Task: estimate the r2SCAN result for SrNiPdAlSi (Pma2).
Answer: mean atomic volume 18 Å3/atom

Q: What does HSE06 give for Br2Li5N (Immm) (+3% biaxial strain in the (001) plane)?
A: The mean atomic volume is 18 Å3/atom.

Q: What does r2SCAN give for Mn7O12Sr (Im-3)?
A: The mean atomic volume is 10 Å3/atom.

Q: What does r2SCAN give for ClErO4Sb2 (P4/mmm)?
A: The mean atomic volume is 16 Å3/atom.